Calculated properties

We ran optB86b-vdW on a 5-layer stack of BN in Ab Bc Ca Ac Cb stacking (stacking sequence read from the bottom up, capital letters denote anions) (remark: not checked against measurements; this method probably binds layers somewhat too strongly) and found that its per-interface interlayer cohesive energy is 25.48 meV Å⁻².

We ran DFT-LDA on a PtSSe (Se-Pt-S from the bottom) on PtSe2 bilayer sliding from AbC AbC to AbC BcA stacking (stacking listed bottom to top, anions in uppercase, layers strained to a common in-plane lattice constant) (remark: not checked against measurements; the LDA lacks long-range dispersion) and found that its AbC AbC-stacked interlayer binding energy is 18.04 meV Å⁻².

When a 5-layer WSe2 slab with layer registry AbA BcB CaC AbA CaC, anions in capitals (stacking sequence read from the bottom up, capital letters denote anions) is calculated with optB86b-vdW (remark: not checked against measurements; sensitive to the choice of valence shells), the per-interface interlayer cohesive energy is 24.84 meV Å⁻².

We ran optB86b-vdW on a 6-layer stack of H-MoTe2 in AbA BcB AbA BcB AbA BcB stacking (stacking sequence read from the bottom up, capital letters denote anions) (remark: not checked against measurements; sensitive to the choice of valence shells) and found that its per-interface interlayer cohesive energy is 24.94 meV Å⁻².

When a van der Waals stack of 5 WS2 sheets in the order AbA, CaC, AcA, CaC, AbA (stacking sequence read from the bottom up, capital letters denote anions) is calculated with optB86b-vdW (remark: not checked against measurements; this method probably binds layers somewhat too strongly), the per-interface interlayer cohesive energy is 25.25 meV Å⁻².

When a stack of α-In2Se3-type Ga2Se3 (fourfold side down), α-In2Se3-type Ga2Se3 (fourfold side up) and α-In2Se3-type Ga2Se3 (fourfold side up) (bottom to top) in AbBcA BaCcB CbAaC stacking (stacking sequence read from the bottom up, capital letters denote anions) is calculated with rev-vdW-DF2 (remark: not checked against measurements; rough, as the gap is nearly or fully closed; sensitive to the choice of valence shells), the per-interface interlayer cohesive energy is 17.02 meV Å⁻².

When a 5-layer MoS2 stack with AbA CaC AbA BcB CaC stacking (stacking sequence read from the bottom up, capital letters denote anions) is calculated with optB86b-vdW (remark: not checked against measurements; this method probably binds layers somewhat too strongly), the per-interface interlayer cohesive energy is 25.23 meV Å⁻².

When parallel-stacked 3-layer MoSe2 with an AbA BcB AbA sequence (stacking sequence read from the bottom up, capital letters denote anions) is calculated with rev-vdW-DF2 (remark: not checked against measurements; sensitive to the choice of valence shells), the per-interface interlayer cohesive energy is 22.58 meV Å⁻².